First-principles data

Calculations on PtTi5 (space group Cmmm) with MACE-MPA-0 (machine-learned potential) yield a compression modulus of 126 GPa.